DFT results

At the r2SCAN, initial state alone level, wurtz-stannite Cu<sub>2</sub>ZnSiS<sub>4</sub> (element: S) shows an average sulfur 2p3/2 XPS binding energy (initial-state estimate) of 161.76 eV and a site-to-site spread (max − min) of S 2p3/2 binding energies in the initial-state approximation of 0.10 eV.